Formula & Symmetry & Case & Theory & Surface formation energy [J/m2] \\
\hline
RbCaBrI$_2$ & #11 & (010)-oriented surface, thickness t = 6.9 Å & MACE-MPA-0 (machine-learned potential) & 0.2 \\